{"formula": "SrIn2Si2O8", "sg": "P21/c", "xc": "r²SCAN shifted to the HSE06 gap", "principal index of refraction at λ = 589 nm with vibration direction 43° from c": 1.67, "index of refraction at 589 nm along a principal axis tilted 47° from a": 1.68, "nb(589 nm)": 1.69}